orthorhombic NbO5P(100) slab (P2_12_12_1, #19) by r2SCAN+rVV10 → surface energy σ 1.03 J m⁻²
cubic Fe3Si(100) slab (Pm-3m, #221) by r2SCAN → surface energy σ 2.37 J m⁻²